Computed values

According to r2SCAN+D3(BJ)+SOC, S on the As site (site 5 of 6) in In7As6Sb (P1) (substitution level 1/12) (remark: doubtful: it includes the strain energy of another functional's geometry) has a substitution energy E_sub of -0.1 eV.

According to rVV10, Sn substituting for Sb (next to 6 Se) in ScSbSe2Te (P1) (1 in 6) has a substitution energy E_sub of -0.2 eV.